DFT results

[scalar-relativistic PBE0] isolated neutral Na–Y atom pair, lowest state found, E(AB) − E(A) − E(B) (remark: not checked against measurements): interaction energy (1.8 Å apart) = 5.000 eV, interaction energy (2 Å apart) = 2.656 eV, interaction energy (2.2 Å apart) = 1.413 eV, interaction energy (2.4 Å apart) = 0.701 eV, interaction energy (2.6 Å apart) = 0.296 eV, interaction energy (2.8 Å apart) = 0.052 eV
[ωB97M-V//ωB97X-D3(BJ)] formation of the SiF2I⁺/Cl⁻ ion pair in electron collisions with free SiF2ClI molecules (remark: not checked against measurements): thermochemical threshold energy at 0 K = 9.30 eV
[PBEsol + Landauer transport] TiN(111)/Ir(111) contact (N-terminated rock-salt TiN, fcc Ir), written bottom/top, 13:16 surface unit cells matched, mismatch strain up to 0.4%, each crystal twisted by 14° from the previous one (close-packed rows) (remark: the same calculation in r2SCAN missed its lab check on sharp joins of pure metals; an idealized interface): specific resistance = 1.46 fΩ m², mean electron reflection probability (incident from the lower TiN) = 63.9 %, mean electron reflection probability (incident from the upper Ir) = 75.0 %, Landauer conductance per area = 0.4768 ×10¹⁵ S/m²
[r2SCAN ΔSCF on r2SCAN+rVV10 geometries] clean RuAl(110), I atom (bonded to 2 Ru and Al of the surface) of reacted TiI4 (split into I3Ti (on Al and Ru) and I (on Al and Ru)), at a coverage of 1.00/nm² (remark: not checked against measurements; other products may be lower): core-level I 3d5/2 binding-energy shift (relative to I bonded to Ti in gaseous titanium tetraiodide, after adding the adsorbate-free surface's work function) = -1.78 eV, initial-state part of the I 3d5/2 shift (relative to I bonded to Ti in gaseous titanium tetraiodide, after adding the adsorbate-free surface's work function) = 0.56 eV, final-state (screening) part of the I 3d5/2 shift (relative to I bonded to Ti in gaseous titanium tetraiodide, after adding the adsorbate-free surface's work function) = -2.34 eV
[r2SCAN with half a core hole] In-Ga-Zn oxide (amorphous, 5:1:3 metal atomic ratio), O atom (neighbours Zn at 2.00 Å (which has 4 O), In at 2.17 Å (6 O), In at 2.17 Å (5 O), In at 2.20 Å (5 O); 2.75 Å from the defect) at an O vacancy (charge +2; the missing O was bonded to 3 In and 1 Zn; nearest metals In at 2.3 Å, In at 2.3 Å, Zn at 2.6 Å, In at 2.6 Å and In at 3.7 Å) (remark: such values missed their lab check; a learned potential made the glass): shift of the onset of the O K-edge absorption (relative to the same atom without the defect) = -0.61 eV, shift of the centroid of the O K-edge absorption (relative to the same atom without the defect) = -0.14 eV
[PBEsol ΔSCF on r2SCAN+rVV10 geometries] a-Al2O3 (7.2 OH/nm²), I atom (no bond to the surface; accepting 3 H bonds from O) of reacted HI (split into I (with no bond to the surface) and H (on O)), at a coverage of 0.90/nm² (remark: not checked against measurements; one small patch, and a learned potential made the glass; the surface is metastable, as it has a lower form; other products may be lower): core-level I 3d5/2 binding-energy shift (relative to I bonded to H in gaseous HI) = -3.49 eV
[r2SCAN on r2SCAN+rVV10 geometries] V_O at the 180° (010) domain wall in orthorhombic Pca2_1 HfO2, Pbca-like boundary, tetragonal distortion in antiphase, polar layers in registry, net defect charge +1 e, at reduced coordinates (0.25, 0.75, 0.25) of the nonpolar parent phase, 3-fold O site, one defect every 53 Å² of boundary (remark: not checked against measurements; uncorrected for its images' field, which can attract the wall): binding energy to the wall (positive if they attract) = 0.000 eV, size of its energy difference between the two domains = 0.001 eV
[HSE06-D3(BJ)//r2SCAN+rVV10] hydroxylated α-cristobalite SiO2(101) (4.9 single silanols/nm²), MoO2Cl2 adsorbed on a full inhibitor layer of (dimethylamino)trimethylsilane (bound by SiMe3(NMe2) + H* → SiC3H9* + C2H7N; 2.5 per nm²), less one molecule per cell,, 1.63 nm² surface unit cell (remark: not checked against measurements): molecular adsorption energy (negative if bound) = -0.84 eV